sulvanite-type Cu3NbS4 / GGA-PBEsol / bulk modulus 46 GPa
YC2 (P6/mmm) / GGA-PBEsol / bulk modulus 213 GPa